First-principles data

r2SCAN gives GeSi2 (C2/m) a calculated widest gap near the Fermi level of 0.772 eV and a calculated gap between filled and empty levels of 0.772 eV.
PBE gives Ca4Al6O13 (I-43m) a calculated widest gap near the Fermi level of 3.930 eV and a calculated gap between filled and empty levels of 3.930 eV.
HSE06@PBE predicts that a neutral N monovacancy in lithium nitrate (R-3c) (40-atom cell) (remark: doubtful) has a calculated widest gap near the Fermi level of 3.243 eV.
r2SCAN+rVV10 gives SnPtS2Se2 (P2/m) a calculated widest gap near the Fermi level of 0.447 eV and a calculated gap between filled and empty levels of 0.447 eV.
PBEsol predicts that Ti substituting for Zr in a sheet of HfZrN2Cl2 (1 in 4) has a calculated widest gap near the Fermi level of 1.892 eV and a calculated gap between filled and empty levels of 1.892 eV.
PBEsol predicts that a neutral Se monovacancy in a sheet of gallium selenide (36-atom cell) has a calculated widest gap near the Fermi level of 0.862 eV and a calculated gap between filled and empty levels of 0.862 eV.
PBEsol predicts that a neutral O monovacancy (next to 1 Nb) in potassium niobate (P4mm) (30-atom cell) (remark: doubtful: the moment doesn't fit the electron count, so bands are partly filled on this k-mesh) has a calculated widest gap near the Fermi level of 1.753 eV and a calculated gap between filled and empty levels of 0.000 eV.
r2SCAN predicts that Zr substituting for Bi (site 1 of 2) in a sheet of Bi2InSbTe6 (1 in 4) has a calculated widest gap near the Fermi level of 0.387 eV and a calculated gap between filled and empty levels of 0.000 eV.
HSE06@PBE predicts that Mg2GeSiO6 (R3) has a calculated widest gap near the Fermi level of 6.536 eV and a calculated gap between filled and empty levels of 6.536 eV.
HSE06 predicts that TlBiSeTe (R3m) has a calculated widest gap near the Fermi level of 0.594 eV and a calculated gap between filled and empty levels of 0.594 eV.
r2SCAN+D3(BJ) predicts that GaAlAsSb (Pm) has a calculated widest gap near the Fermi level of 0.534 eV and a calculated gap between filled and empty levels of 0.534 eV.
LDA gives Sc3In2N5 (C2/m) a calculated widest gap near the Fermi level of 1.323 eV and a calculated gap between filled and empty levels of 1.323 eV.